Simulation summary

According to DFT-PBE, the (112̄0) surface of ordered In₀.₅Ga₀.₅As [P3m1] (t_film = 4.2 Å) has a specific surface energy of 0.33 J/m².
According to DFT (r2SCAN), B substituting for C in C [Ia-3] (1 in 32) has a substitution energy E_sub of 1.46 eV.
At the DFT (LDA) level, the (001) surface of face-centered cubic Pt (t_film = 7.9 Å) shows a density of states within about 0.2 eV of the Fermi energy of 1.910 states/eV per atom.
At the PET-MAD-S 1.6 (machine-learned potential) level, Si substituting for Ge in BeGeAs2 [R3m] (1 in 7) shows a substitution energy E_sub of -0.25 eV.
According to DFT-PBEsol, neutral interstitial hydrogen (Hᵢ) in LiCoPO₄ [I4̄] (supercell of 35 atoms) has a maximum atomic displacement in the host lattice of 0.271 Å.
According to r²SCAN+D3(BJ)-ATM, a neutral vacant scandium site (VSc) (site 2 of 4) in ordered Sc₀.₇₅In₀.₂₅N [C2/m] (supercell of 32 atoms) (remark: doubtful: the moment doesn't fit the electron count, so bands are partly filled on this k-mesh) has a total spin moment m_s of the cell of 1.756 Bohr magnetons and a largest local spin magnetic moment μ_spin of 0.327 Bohr magnetons.
At the HSE06@PBE level, ordered AsSbSe₀.₅Te₂.₅ [Cm] shows a calculated largest energy gap near the Fermi level of 0.635 eV and a calculated ε(lowest unoccupied) − ε(highest occupied) of 0.635 eV.
At the PBE+D3 level, the (11-20) surface of pilsenite (Bi4Te3) [R-3m] (4.4 Å film) shows a work function φ of 3.78 eV.
At the DFT (r2SCAN) level, the (001) surface of W₂Ag [Fmmm] (t_film = 6.9 Å) shows a density of states within about 0.2 eV of the Fermi energy of 0.924 states/eV per atom.
According to DFT-PBE, Al substituting for Fe (3-fold site) in ScBiFe2O6 [R3] (1 in 8) has an a-axis lattice constant of 5.399 Å, a unit cell dimension c of 14.04 Å, an average distance from the dopant site to its 3 nearest neighbors of 1.872 Å and a volumetric strain based on volume per atom of -0.906 %.
According to DFT-PBEsol, cadmium substituting for silver (CdAg) in LiAgTa₂O₆ [R3] (1 out of 4) (remark: doubtful) has a substitution energy E_sub of -0.36 eV.
According to DFT (r2SCAN), the (100) surface of Zr2Ti2NbN5 [C2/m] (17.9 Å film) has a work function φ of 3.68 eV.
At the DFT-PBE level, phosphorus substituting for silicon (PSi) (site 4 of 5) in SiC [P3m1] (2.86% P doping) shows an a-axis lattice constant of 3.091 Å, a unit cell dimension c of 12.64 Å, an average distance from the dopant site to its 4 nearest neighbors of 1.831 Å and a volumetric strain based on volume per atom of -0.355 %.
At the DFT-PBEsol level, ordered Mg₀.₅Cd₀.₅S₀.₅Se₀.₅ [P3m1] shows an a-axis lattice constant of 4.170 Å and a unit cell dimension c of 6.734 Å.
At the DFT (r2SCAN) level, a neutral vacant germanium site (VGe) (next to 4 Sn) in SnGeSi [P3m1] (supercell of 24 atoms) shows a density of states within about 0.4 eV of the Fermi energy of 0.241 states/eV per atom.
According to MACE-MPA-0 (machine-learned potential), SnSi₆C₇ [R3m] has a K_0 of 202 GPa.
At the DFT-PBE level, a neutral vacant titanium site (VTi) (site 4 of 4) in Ti₆CN₅ [Cmmm] (supercell of 24 atoms) shows a density of states within about 0.4 eV of the Fermi energy of 0.304 states/eV per atom.
According to DFT-PBE, Cs₂H₄AsPO₈ [Pm] has a density of 3.247 g/cm^3, a mean distance to the closest neighbouring atom of 1.492 Å, an a-axis lattice constant of 5.077 Å, a lattice constant b of 6.547 Å, a unit cell dimension c of 8.102 Å and a β (conventional cell) of 106.9 deg.
At the DFT (LDA) level, arsenic substituting for selenium (AsSe) (next to 2 Ge and 1 Sn) in ordered Sn₀.₅Ge₀.₅Se₂ [P2/m] (1 out of 16) shows a substitution energy E_sub of 0.98 eV.
At the PW91 level, the (110) surface of rock-salt HfN [Fm-3m] (9.6 Å film) shows a density of states within about 0.2 eV of the Fermi energy of 0.438 states/eV per atom.
At the DFT-PBEsol level, neutral interstitial hydrogen (Hᵢ) in BC8 Si (supercell of 32 atoms) shows a calculated ε(lowest unoccupied) − ε(highest occupied) of 0.000 eV.
At the PW91 level, cadmium substituting for aluminum (CdAl) (site 2 of 5) in ordered W₀.₅Mo₀.₅Al₅ [P312] (1 out of 30) (remark: doubtful: it includes the strain energy of another functional's geometry) shows a substitution energy E_sub of 1.43 eV.
According to revTPSS, neutral interstitial hydrogen (Hᵢ) in B1 ScN (32-site supercell, μ_Sc at the Sc-rich limit) (remark: doubtful: it includes the strain energy of another functional's geometry) has a formation energy of 1.19 eV.
According to DFT-PBEsol, TiCo₂InN [P4/mmm] has a density of 8.095 g/cm^3, a mean distance to the closest neighbouring atom of 2.117 Å, an average distance between Ti and its 2 nearest neighbours of 1.994 Å and an average distance between Co and its 2 nearest neighbours of 1.946 Å.